| Formula | Symmetry | Method | Remark | Energy relative to the composition-weighted average of Sr2Si3 and Ba2Si3 in their Cmcm forms [meV per atom] |
|---|---|---|---|---|
| orthorhombic ordered Ba0.5Sr1.5Si3 | Amm2 | GAM | doubtful: it includes the strain energy of another functional's geometry | 3.560 |